Calculated properties

Formula & Symmetry & Theory & Remark & Result \\
\hline
CsKTi2Br8 & P-1, No. 2 & HSE06 & - & theoretical least direct gap 2.42 eV \\
Cs3Tl3CdCl8 & R-3m, No. 166 & HSE06 & - & theoretical least direct gap 4.60 eV; theoretical band gap with spin-orbit coupling 4.35 eV; theoretical least direct gap with spin-orbit coupling 4.35 eV \\
CdAt2 & P-3m1, No. 164 & HSE06 & - & theoretical least direct gap 2.34 eV; theoretical band gap with spin-orbit coupling 1.22 eV; theoretical least direct gap with spin-orbit coupling 1.42 eV \\
K2CaCdAs2 & P-4m2, No. 115 & r2SCAN+rVV10 & - & theoretical least direct gap 1.11 eV \\
Cs2Rb2RuO4 & C2/m, No. 12 & HSE06 & - & theoretical least direct gap 2.07 eV \\
C17H13NO & P-1, No. 2 & r2SCAN+rVV10 & - & theoretical least direct gap 2.72 eV \\
KNa2CuF8 & P-1, No. 2 & HSE06 & - & theoretical least direct gap 1.99 eV \\
RbCdAsCl6 & P312, No. 149 & r2SCAN+rVV10 & - & theoretical least direct gap 3.83 eV \\
IrSbSe4 & C2/m, No. 12 & HSE06 & - & theoretical least direct gap 1.12 eV; theoretical band gap with spin-orbit coupling 0.95 eV; theoretical least direct gap with spin-orbit coupling 1.11 eV \\
Pr(NH2SO3)3·2H2O & P-1, No. 2 & HSE06 & 4f levels left out & theoretical least direct gap 7.46 eV \\
Sr5CaSb4 & C2/m & HSE06 & - & theoretical least direct gap 0.59 eV; theoretical band gap with spin-orbit coupling 0.47 eV; theoretical least direct gap with spin-orbit coupling 0.56 eV \\
ErSI & Pmmn, No. 59 & HSE06 & 4f levels left out & theoretical least direct gap 3.46 eV; theoretical band gap with spin-orbit coupling 3.27 eV; theoretical least direct gap with spin-orbit coupling 3.27 eV \\
Co2O3 & Pbca, No. 61 & r2SCAN+U & - & theoretical least direct gap 2.32 eV \\
C14H18O12S2Zn & P-1, No. 2 & HSE06 & - & theoretical least direct gap 3.74 eV; theoretical band gap with spin-orbit coupling 3.70 eV \\
K2MgSiSe4 & I-42m, No. 121 & r2SCAN+rVV10 & - & theoretical least direct gap 3.17 eV \\
C22H32NiO4P2S4 & P-1, No. 2 & HSE06 & - & theoretical least direct gap 3.55 eV; theoretical band gap with spin-orbit coupling 3.52 eV \\